| Crystal | Space group | Theory | E_f [eV atom⁻¹] | observed |
|---|---|---|---|---|
| CdP₂PbSe₆ | P2₁, #4 | r²SCANh | -0.39 | - |
| YSb2Te | Cmcm | r²SCAN | -0.81 | - |
| AsLiPd | F4̄3m, #216 | r²SCAN | -0.48 | - |
| aluminum nitride | - | r²SCAN | -1.64 | formation enthalpy -1.65 eV/atom (wurtzite, 300 K) |
| AgNSc₃ | Pm3̄m, #221 | r²SCAN | -1.00 | - |
| F₆HfTl₂ | F4̄3m, #216 | r²SCAN | -3.10 | - |
| MgNaP | P4/nmm, #129 | r²SCAN | -0.77 | - |
| CuSbTe | Cmcm, #63 | rev-vdW-DF2 | 0.02 | - |
| B₃Ca₃LaO₉ | Amm2, #38 | r²SCAN | -3.17 | - |
| H₄InKO₄ | I4̄, #82 | r²SCAN | -1.29 | - |
| RbIn3Sn | I4mm | r²SCAN | -0.25 | - |
| RhTl2 | I4/mcm | PBE | 0.03 | - |